Calculated properties

rev-vdW-DF2 run on the reaction SiH2CH3* → SiHCH3* + H* on Si-terminated HfSi(210) (axes b < c < a) finished: Si-H distance in the transition state (breaking bond) = 2.00 Å, magnitude of the transition state's imaginary frequency (rigid slab) = 556 cm-1, net Bader charge on the adsorbate in the transition state = -0.65 e, zero-point correction to the forward barrier = -0.08 eV
rev-vdW-DF2 run on the reaction SiH3CH3* → SiH2CH3* + H* on Si-terminated C54-TiSi2(111) precovered with 4.4 CH3CH(CH3)O per nm², 1.36 nm² cell (remark: the layer has a lower arrangement that the search missed; the saddle has no imaginary mode on a rigid slab; the surface itself rearranges; counts from the reactant's rearranged layer; the top may be too high, as its layer is in a higher form than the reactant's; the search may have missed a lower arrangement of the layer; a reactant or product has no intact minimum) finished: Si-H distance in the transition state (breaking bond) = 1.62 Å, net Bader charge on the adsorbate in the transition state = -0.21 e, zero-point correction to the forward barrier = 0.02 eV
rev-vdW-DF2 run on H loss from Si₃H₈* to give SiH₃SiHSiH₃* and H* on the Si-terminated (101̄2) facet of NbSi₂ already carrying 13.7 Si adatoms per nm², surface cell area 1.53 nm² (remark: the layer has a lower arrangement that the search missed) finished: Si-H distance in the transition state (breaking bond) = 1.74 Å, magnitude of the transition state's imaginary frequency (rigid slab) = 199 cm-1, net Bader charge on the adsorbate in the transition state = -0.28 e, zero-point correction to the forward barrier = -0.07 eV